| Compound | Space group | Case | Theory | Remark | Result |
|---|---|---|---|---|---|
| CdSe | P6₃mc | glide on (112̄2) with slip vector 1/3[1̄1̄23], d = 1.39 Å between the atomic planes on either side of the cut | LDA on r²SCAN geometries | not checked against measurements | unstable stacking energy, atoms relaxed laterally as well as along the fault normal 878 mJ/m² |
| cleavage of the SnI₂–F bond in gas-phase SnFI₂ | - | - | CCSD(T)//ωB97X-D3(BJ) | not checked against measurements | bond dissociation energy (BDE) at 0 K 3.16 eV |
| Ni₅Al₃ | Cmmm | nickel-site vacancy, Ni site at Wyckoff position 2a, cell with a < b | PBEsol + dilute-defect thermodynamics | not checked against measurements | low-temperature effective formation energy at exact stoichiometry 1.46 eV |
| dimerized Si₀.₅Ge₀.₅(100)-2×1 with one H adsorbed at each end of every dimer | - | reaction Si-H* + SiH(NMe2)3 → Si-SiH(NMe2)2* + HNMe2 (ligand exchange on a hydrogen-ended surface), 1.22 nm² surface cell | rev-vdW-DF2//r²SCAN+rVV10 | not checked against measurements; includes a rearrangement after desorption; one random arrangement of the alloy | desorption energy E_des (gaseous product) -0.19 eV |
| In-Ga-Zn oxide (amorphous, 4:1:1 metal atomic ratio) | - | In atom (bonded to 6 O at 2.07 to 2.38 Å), no defects, quench #4 | r2SCAN | such values missed their lab check, which had only other elements; a learned potential made the glass | ¹¹⁵In nuclear quadrupole coupling constant (C_Q) 247 MHz; asymmetry parameter of the nuclear quadrupole interaction 0.21 |
| W at a Σ = 5 (001) twist boundary in bcc Mo | - | solute coverage of one atom per 0.99 nm² | PBEsol | only its sign in r2SCAN was checked against measurements | Rice-Wang ΔW_sep per solute, most favorable free-surface site on either side of the fracture (< 0 embrittling) -0.01 eV |
| the gas-phase reaction [GaMe2(OtBu)]2 → 2 GaMe2(OtBu) | - | - | a collision-limit estimate on ωB97M-V//PBE0-D3(BJ) | not checked against measurements | log10 k∞ (s⁻¹), upper bound, 200 °C -0.9; log10 k∞ (s⁻¹), upper bound, 300 °C 2.9; log10 k∞ (s⁻¹), upper bound, 400 °C 5.5 |
| a-Al₂O₃ with a surface OH coverage of 7.2 per nm² | - | reaction Ru(tmm)(CO)3 → Ru(tmm)(CO)2* + CO (Ru(tmm)(CO)3 = tricarbonyl(trimethylenemethane)ruthenium) at a full inhibitor layer of butylphosphonic acid (bound by BuPO3H2 + OH* → PC4H10O3* + H2O; 5.4 per nm²), less one molecule per cell,, 1.11 nm² supercell | optB88-vdW//r²SCAN+rVV10 | not checked against measurements; a structure isn't fully relaxed; from a constrained structure, not a true saddle; one patch of a glass that a learned potential made; other bonds change too; the reference layer relaxed to a lower form; the slab has a lower form | apparent activation energy relative to the separated reactants 5.62 eV; ΔE‡ (from the adsorbed state) 6.43 eV; ΔE‡ shift of the TS level by the inhibitor (inhibited − uninhibited, best site on each) 5.05 eV |
| clean (110) surface of InP | - | reaction Zn (adatom) + In (top layer) → Zn (top layer) + In (adatom) (an adatom's exchange into the top layer), 1.47 nm² surface cell | RPBE//r²SCAN+rVV10 | not checked against measurements | reaction energy (ΔE_rxn) -0.40 eV |
| Al₈Mo₃ | C2/m | r²SCAN geometry, b < a < c setting | PBEsol + Boltzmann transport with a constant mean free path | the same calculation in r2SCAN missed its lab check; its Fermi surface is small, so slight doping could change this greatly; it has a gap, or nearly one, in some functional, so may be no metal | apparent carrier concentration from the magnitude of the mean Hall coefficient at 295 K 0.0915 ×10²² cm⁻³; μH/λ at 295 K (mean free path λ in nm) 1.64 cm² V⁻¹ s⁻¹ |
| CoSi₂ | Fm3̄m | cubic fluorite, compressed along [111] with the remaining strain components free to relax | r2SCAN | past the first instability in r2SCAN | separation r(Si–Si) of the neighboring atoms pulled apart most under compression to 8% strain 2.734 Å; separation r(Si–Si) of the neighboring atoms pulled apart most under compression to 10% strain 2.757 Å; separation r(Si–Si) of the neighboring atoms pulled apart most under compression to 12% strain 2.783 Å; separation r(Si–Si) of the neighboring atoms pulled apart most under compression to 14% strain 2.798 Å; separation r(Si–Si) of the neighboring atoms pulled apart most under compression to 16% strain 2.821 Å; separation r(Si–Si) of the neighboring atoms pulled apart most under compression to 18% strain 2.859 Å |
| BN | F4̄3m | substitutional molybdenum on the boron site, charge state +1, 2 unpaired electrons, free-carrier scattering neglected, defect concentration 1 × 10²⁰ cm⁻³ | HSE06 (partly with r²SCAN force constants) + T-matrix and Boltzmann transport | the same calculation in r2SCAN missed its lab check on dopants that give free carriers; the defect's scattering is probably a little low; leaves out scattering by the defect's spin or reorientation; from a small supercell, whose images affect the defect strongly | loss of lattice thermal conductivity (LTC) at 300 K 63 %; 300 K thermal resistivity rise due to defects 1.9 m K/kW |